Calculated properties

r2SCAN+U run on InMn2O6W (space group P1) finished: shear modulus = 63 GPa, Young's modulus = 169 GPa
r²SCAN run on AuGeV2 (space group P-1) finished: largest atomic moment = 1.56 μB, magnetisation = 0.00 T, size of the spin polarisation at Fermi level = 3 %
r2SCAN+rVV10 run on BiLaO6Sb (space group P21/c) finished: density = 7.57 g/cm³, energy above competing phases = 3 meV/atom, cohesive energy = 5.11 eV/atom
the learned potential PET-MAD, at its own relaxed structure and not DFT's run on Ca4H10O19Si4Zr (space group P1) finished: volume in a learned potential, at its own relaxed structure = 10.36 Å³ per atom, formation energy in a learned potential, at its own relaxed structures = -2.393 eV per atom, energy above rivals in a learned potential, at its own relaxed structures = 45 meV per atom
HSE run on GeHgSb2 (space group I-42d) finished: theoretical band gap = 0.00 eV
r²SCAN run on Mn2O8Si3 (space group P-4) finished: density = 3.05 g/cm³, energy above competing phases = 49 meV/atom, cohesive energy = 5.97 eV/atom
r²SCAN run on BaCa2O3 (space group C2/m) finished: formation energy = -3.03 eV per atom
r²SCAN run on FeK3Mo2O9 (space group Cmcm) finished: largest atomic moment = 3.62 μB, magnetisation = 0.00 T, lead of parallel spins over the best other order = -292 meV per magnetic atom
r²SCAN run on BaCoN (space group Pnma) finished: formation energy = -0.53 eV per atom
r2SCAN+U run on sarcopside-type Ni3(PO4)2 (space group P21/c) finished: formation energy = -2.00 eV per atom
r2SCAN+rVV10 run on CaK3Te7Y3 (space group R3m) finished: shear modulus = 20 GPa, Young's modulus = 49 GPa
r2SCAN+rVV10 run on Sc2Se6SiSn (space group P63/mcm) finished: magnetic moment = 0.00 μB per atom